DFT results

According to r²SCAN, a random solid solution of Sn(O$_{1-x}$S$_x$)$_2$ (x = 0.131) (P4$_2$/mnm) has an enthalpy of formation of -1.5 eV/atom.
At the r²SCAN level, a (001) slab of V$_3$Au$_2$ (I4/mmm) (outermost layer Au, subsurface V) shows an outward shift δz of outer Au atoms with respect to mid-slab of 0.01 Å.